1. TlNdS2 [R-3m]: r2SCAN+rVV10 bulk over shear modulus 1.81, longitudinal sound speed 3.70 km/s, transverse sound speed 2.09 km/s, mean sound speed 2.32 km/s, Debye temperature 228 K, minimum lattice thermal conductivity 0.48 W/(m K)
2. Hg1 Mg2 [No. 62]: DFT-r2SCAN (remark: metallic, and in good metals electrons carry most of the heat) bulk over shear modulus 2.52, longitudinal sound speed 3.46 km/s, transverse sound speed 1.76 km/s, mean sound speed 1.98 km/s, Debye temperature 214 K, minimum lattice thermal conductivity 0.51 W/(m K)
3. BaCa7 [Fm-3m]: DFT-r2SCAN (remark: metallic, and in good metals electrons carry most of the heat) bulk over shear modulus 1.74, longitudinal sound speed 3.81 km/s, transverse sound speed 2.17 km/s, mean sound speed 2.41 km/s, Debye temperature 201 K, minimum lattice thermal conductivity 0.35 W/(m K)
4. La5 Se6 [No. 12]: r2SCAN+rVV10 (remark: metallic, and in good metals electrons carry most of the heat) bulk over shear modulus 1.91, longitudinal sound speed 4.10 km/s, transverse sound speed 2.28 km/s, mean sound speed 2.54 km/s, Debye temperature 242 K, minimum lattice thermal conductivity 0.50 W/(m K)